At the DFT (r2SCAN) level, CsMgRhF6 (Imma) shows a conduction-band density-of-states effective mass of 5.7 m0, an effective density of states at the conduction band edge at 300 K of 3.4e+20 cm^-3, a CB1–CB2 separation of 0.89 eV, a valence-band hole effective mass of 6.0 m0, a mh* (DOS) of 8.9 m0 and a Nv at 300 K of 6.7e+20 cm^-3.
At the DFT (r2SCAN) level, PdLa3Si3 (Imm2, no. 44) shows a bulk modulus K of 73 GPa.